We ran PBE on Hf₂ZrSi₃N₈ (P1, No. 1) (remark: doubtful: it includes the strain energy of another functional's geometry) and found that its mixing energy relative to Zr₃Si₃N₈ and Hf₃Si₃N₈ in the R3 structure is -0.106 meV atom⁻¹.